Calculated properties

Within HSE06 ΔSCF on r2SCAN geometries, a complex of an aluminum dopant on a silicon site and a fluorine dopant on a carbon site (Al(Si)–F(C)) in 4H-silicon carbide in No. 186 (4H polytype, charge +2, on the C site with 4 Si at 1.89 Å and the Si site with 4 C at 1.89 to 1.90 Å, atom: Al with 3 C at 1.92 to 1.93 Å and 1 F at 2.02 Å, part of the defect) (remark: such values missed their lab check, which had only other elements) is found to have an Al 2p XPS chemical shift vs. Al on the Si site (q = -1) of 2.31 eV.

A complex of a carbon dopant on an arsenic site and a silicon dopant on an aluminum site (C(As)–Si(Al)) in cubic aluminum arsenide (charge 0, atom: Al with 1 C at 2.08 Å and 3 As at 2.51 to 2.54 Å, 2.1 Å from the defect) was studied in HSE06 ΔSCF on r2SCAN geometries (remark: such values missed their lab check, which had only other elements; one k-point can split like atoms by about 0.3 eV), where its Al 2p BE shift vs. pristine crystal equals 0.19 eV.

Within r2SCAN ΔSCF on HSE06 geometries, an Al atom (bonded to 5 O at 1.82 to 2.06 Å; 2.3 Å from the defect's centre; 5.5 Å into the amorphous Al2O3 from the other interface) at an O vacancy (charge +2; 4.2 Å into the amorphous Al2O3 from the interface) in a stack of a-Al2O3/a-In3GaZn2O8 stack (remark: atoms' shifts narrowly missed their lab check; one small model of the interface; includes a wider rearrangement of the stack; an unsure alignment; the frozen core made Al's shifts 12% off in test molecules) is found to have a ΔEB(Al 2p) referenced to the average line position inside the a-Al2O3 layer without the defect of 0.93 eV.

An Al atom (bonded to 4 O at 1.76 to 1.95 Å and 1 Zr at 3.20 Å; 1.8 Å from the defect's centre; 1.0 Å into the amorphous Al2O3 from the interface) at an O vacancy (charge +1; spin moment 1 μB; 0.5 Å into the amorphous Al2O3 from the interface) in a stack of amorphous ZrO2 on amorphous Al2O3 was studied in PBEsol ΔSCF on HSE06 geometries (remark: atoms' shifts narrowly missed their lab check; one small model of the interface; the mean of any spin-split line; includes a move of the unpaired electrons, which photoemission may not show; the frozen core made Al's shifts 12% off in test molecules), where its Al 2p CLS vs. the same atom with the defect absent equals -0.39 eV.

An Al atom (bonded to 1 H at 1.78 Å, 3 O at 1.83 to 2.17 Å and 1 N at 1.91 Å; 1.9 Å from the defect's centre; 1.1 Å into the amorphous Al2O3 from the interface at the N face (000-1) of Al0.25Ga0.75N) at an O vacancy (charge 0; 1.7 Å into the amorphous Al2O3 from the interface at the N face (000-1) of Al0.25Ga0.75N) in a stack of Al0.25Ga0.75N(0001)–Al2O3 interface structure was studied in r2SCAN ΔSCF on HSE06 geometries (remark: atoms' shifts narrowly missed their lab check; one small model of the interface; the glass has partly ordered; atoms move off their sites; a bond of the stack has broken; the frozen core made Al's shifts 12% off in test molecules), where its Al 2p CLS vs. the same atom with the defect absent equals 0.35 eV.

An Al atom (bonded to 5 O at 1.81 to 1.98 Å; 2.3 Å from the defect's centre; 2.2 Å into the amorphous Al2O3 from the interface at the Ga face (0001) of GaN) at an O vacancy (charge +2; 1.1 Å into the amorphous Al2O3 from the interface at the Ga face (0001) of GaN) in a stack of GaN(0001)–Al2O3 interface structure was studied in PBEsol ΔSCF on HSE06 geometries (remark: atoms' shifts narrowly missed their lab check; one small model of the interface; the glass has partly ordered; includes a wider rearrangement of the stack; the frozen core made Al's shifts 12% off in test molecules), where its ΔEB(Al 2p) referenced to the average line position inside the a-Al2O3 layer without the defect equals 0.62 eV, its Al 2p core-level shift in the initial-state approximation, relative to the average for atoms inside the amorphous Al2O3 in the absence of the defect equals 0.79 eV and its final-state contribution to the Al 2p core-level shift relative to the mean line inside defect-free amorphous Al2O3 equals -0.17 eV.

Within HSE06 ΔSCF, an Al atom (bonded to 5 O at 1.72 to 1.95 Å; 2.5 Å from the defect's centre; 3.3 Å into the amorphous Al2O3 from the interface) at an O vacancy with added S (charge +4; 5.3 Å into the amorphous Al2O3 from the interface) in a stack of amorphous Al2O3 on amorphous InGaZnO4 (remark: atoms' shifts narrowly missed their lab check; one small model of the interface; includes a wider rearrangement of the stack; atoms move off their sites; the frozen core made Al's shifts 12% off in test molecules) is found to have an Al 2p CLS vs. the same atom with the defect absent of 2.02 eV.

An Al atom (bonded to 1 H at 1.76 Å and 4 N at 1.93 to 2.00 Å; bonded to the added H; 1.6 Å into the Al0.25Ga0.75N from the interface at the Ga face (0001) of GaN) at interstitial H (charge -1; 2.3 Å into the Al0.25Ga0.75N from the interface at the Ga face (0001) of GaN) in a stack of pseudomorphic Al0.25Ga0.75N on GaN(0001) was studied in r2SCAN ΔSCF on HSE06 geometries (remark: atoms' shifts narrowly missed their lab check; one small model of the interface; the alloy is an ordered stand-in; the frozen core made Al's shifts 12% off in test molecules), where its Al 2p CLS vs. the same atom with the defect absent equals -0.63 eV.